Calculated properties

r²SCAN+rVV10 gives O2 Pd1 (P6_3mc) an electron band mass of 0.77 mₑ. SCAN+rVV10 gives Au1 O2 Y1 (R-3m) an electron band mass of 0.37 mₑ. DFT-PBEsol predicts that Au1 S2 Sb1 (P-1) has an electron band mass of 0.36 mₑ. DFT-r2SCAN predicts that BaHN (I4mm) has an electron band mass of 0.46 mₑ. DFT-PBEsol predicts that Cd1 Cl6 Rb2 Sr1 (Fm-3m) has an electron band mass of 0.38 mₑ. DFT-HSE06 gives Ba1 I1 Sb1 Sr1 (R3m) an electron band mass of 0.41 mₑ. DFT-PBEsol gives ordered K2Sn0.5Ge0.5SeTe (Pm) an electron band mass of 0.34 mₑ. DFT-r2SCAN predicts that ordered MgS0.25Se0.5Te0.25 (R3m) has an electron band mass of 0.23 mₑ. DFT-r2SCAN predicts that As1 Ba4 Cl5 (Immm) has an electron band mass of 0.52 mₑ. DFT-PBEsol predicts that Sc2SeS2 (Fdd2) (remark: doubtful) has an electron band mass of 0.39 mₑ. DFT-r2SCAN gives As1 B4 N1 P2 (Cm) an electron band mass of 0.37 mₑ. DFT-PBEsol gives Be1 Ge1 Te4 Zn1 (I-4) (remark: doubtful: the gap is so narrow that the bands may be inverted) an electron band mass of 0.28 mₑ. WC gives Al3 Cu3 Se8 Si1 (P-4) an electron band mass of 0.15 mₑ. TPSS gives KLiO (P4/nmm) an electron band mass of 0.50 mₑ. GLLB-SC predicts that Ba1 Sn2 Te3 (P-3m1) has an electron band mass of 0.21 mₑ. DFT-PBEsol predicts that ordered Sc0.5Al0.5YN2 (I-4) has an electron band mass of 1.74 mₑ. vdW-DF2 predicts that Ca2VI6 (P-31m) (remark: doubtful) has an electron band mass of 2.94 mₑ. DFT-PBEsol predicts that ordered Sc0.5In0.5N (R3m) has an electron band mass of 0.19 mₑ. DFT (LDA) gives W2SeS2Te (P1) an electron band mass of 0.53 mₑ. DFT-PBEsol predicts that Mg1 Se3 Zn2 (P3m1) has an electron band mass of 0.11 mₑ. r²SCAN+rVV10 predicts that Ag1 B1 S2 (C2/c) has an electron band mass of 0.76 mₑ. DFT-PBEsol gives Ba2 Lu2 O5 (Ima2) an electron band mass of 0.47 mₑ. rev-vdW-DF2 predicts that Ba1 I6 Rb2 Sn1 (R3) has an electron band mass of 0.84 mₑ. DFT-r2SCAN predicts that Li2 Na1 P1 (R3m) has an electron band mass of 0.23 mₑ.